crystal; symmetry; case; theory; remark; result
ordered Cd0.5Zn0.5O; Pna21, No. 33; N(O), 4a (0.1, 0.14, 0.41), allowed μi giving the lowest defect ΔHf; r2SCAN with HSE06 band edges; -; formation energy with Fermi level in mid gap 3.09 eV
dolomite CaMg(CO3)2; -; -; r2SCAN with HSE06 band edges; only lower bounds; "p type limit above valence band 0.56 eV; n type limit below conduction band 2.11 eV"
rhombohedral BiI3; R-3; Mg on Bi's site; r2SCAN+rVV10 with HSE06 band edges; further charges may be stable; emission width at 300 K (electron capture at charge 0) 0.53 eV
Sr2SmSbO6; P21/c; O vacancy, site 4e at 0.18 0.03 0.27; hybrid DFT (HSE06); "further charges may be stable; 4f levels left out"; "transition level above valence band (+2/0) 2.86 eV; transition level below conduction band (+2/0) 2.77 eV"
CrNb2Te6; C2/m; -; r2SCAN+rVV10; -; "exfoliation energy 25.3 meV/Å²; exfoliation energy 105 meV/atom; layer states at Fermi level 0.40 per eV per atom; layer work function 5.09 eV; layer net moment 4.53 μB per formula unit"
Y6RuI10; P-1; (010) surface, ending in I over I and YI, from the bulk band edges; r2SCAN+rVV10; -; electron affinity 3.78 eV
alpha-quartz SiO2; -; Ge(Si)–Ge(Si) complex; hybrid DFT (HSE06); "Ge_Si–Ge_Si(-2) has rearranged away from the named sites; some electrons of Ge_Si–Ge_Si(-2) may be the host's own; the host may rearrange around Ge_Si–Ge_Si(-2); shallow levels aren't counted"; lowest stable charge -2 e
ZnTaO3 (0 0 1); P-1, No. 2; O termination above TaO, from the bulk band edges; hybrid DFT (HSE06); -; electron affinity 3.93 eV